Calculated properties

1. clean 2×1-reconstructed Si(001) surface, band of the P-H stretch of PH2 bonded to Ge (one mode per cell) at the reacting site after the step PH3(g) → PH2* + H* (at the two atoms of one dimer (bare Ge and bare Ge)), slab model with a cell area of 2.4 nm²: r2SCAN+rVV10 (remark: the product may have lower forms) mean internuclear distance r of the bonds taking part in the stretch 1.425 Å, axial component of the bond's Cartesian interatomic force constant 19.4 eV/Å²
2. SiO$_2$ (amorphous, surface OH: 4.1 nm⁻²), band of the antisymmetric Si-O stretch of O bonded to two Si (one mode per cell) at the reacting site after the step O-H* + SiCl4 → O-SiCl3* + HCl, slab model with a cell area of 1.5 nm²: PBEsol (remark: one small patch, and a learned potential made the glass; the product may have lower forms) mean internuclear distance r of the bonds taking part in the stretch 1.618 Å
3. NH$_2$/NH-terminated β-Si$_3$N$_4$(0001) (6.0 NH$_2$ nm⁻², 6.0 NH nm⁻²), band of the symmetric Si-Cl stretch of Cl bonded to Si (mixed with the skeletal bend at Si bonded to C, two Cl and N; one mode per cell) at the reacting site after the step N-H* + Si(nPr)Cl3 → N-Si(nPr)Cl2* + HCl, slab model with a cell area of 1.5 nm²: r2SCAN+rVV10 (remark: the product may have lower forms) mean internuclear distance r of the bonds taking part in the stretch 2.072 Å, axial component of the bond's Cartesian interatomic force constant 12.1 eV/Å²
4. hydroxylated α-Al$_2$O$_3$(0001) surface with 15.3 bridging OH groups per nm², band of the O-H stretch of OH bonded to two Al (the lower in wavenumber of 2 such; one mode per cell) at the reacting site before the step O-H* + SiH2Cl2 → O-SiH2Cl* + HCl, slab model with a cell area of 1.4 nm²: r2SCAN+rVV10 mean internuclear distance r of the bonds taking part in the stretch 0.961 Å, axial component of the bond's Cartesian interatomic force constant 49.2 eV/Å²
5. Ge(100)-(2×1) with the dangling bond of each dimer atom saturated by H, band of the Ge-H stretch of GeH bonded to three Ge (8 modes per cell), slab model with a cell area of 1.3 nm²: PBEsol mean internuclear distance r of the bonds taking part in the stretch 1.550 Å
6. bare Ru(0001) surface, band of the symmetric Ru-C stretch of CH3 bonded to three Ru (mixed with the skeletal bend at Ru bonded to C and 9 Ru; one mode per cell) at the reacting site before the step Me* + H* → CH4 (earlier: CH4 dissociates at a bond to H), slab model with a cell area of 1.0 nm²: PBEsol mean internuclear distance r of the bonds taking part in the stretch 2.235 Å
7. AlN(0001), with NH2 on three in four of the top Al atoms and NH3 on the rest, band of the less bonded N-H stretch of hydrogen-bonded NH2 bonded to Al (3 modes per cell), 1.0 nm² cell: r2SCAN+rVV10 (remark: the slab has an unscreened polarization field) mean internuclear distance r of the bonds taking part in the stretch 1.014 Å, axial component of the bond's Cartesian interatomic force constant 40.5 eV/Å², H···N hydrogen-bond length 2.35 Å
8. HfO$_2$($\bar{1}$11) (monoclinic, hydroxylated, terminal OH 2.3/nm², bridging OH 2.3/nm²), band of the O-H stretch of hydrogen-bonded OH bonded to two Hf (one mode per cell) at the reacting site after the step O-H* + HfBr4 → O-HfBr3* + HBr, slab model with a cell area of 1.3 nm²: PBEsol (remark: the product may have lower forms) mean internuclear distance r of the bonds taking part in the stretch 1.039 Å
9. bare Co(0001) surface, band of the C-C stretch of CH3 bonded to C (mixed with the rock of CH3 bonded to C; skeletal bend at S bonded to C and three Co; one mode per cell) at the reacting site after the step EtSH → SEt* + H* (EtSH dissociates at a bond to H), slab model with a cell area of 0.8 nm²: rev-vdW-DF2 (remark: the product may have lower forms) mean internuclear distance r of the bonds taking part in the stretch 1.516 Å